{"compound": "SnZr₃S₈", "system": "nanosheet", "method": "hybrid DFT (HSE06)", "VBM depth below vacuum [eV]": 7.19}
{"compound": "SnS", "system": "nanosheet", "method": "HSE06@PBE", "VBM depth below vacuum [eV]": 4.59}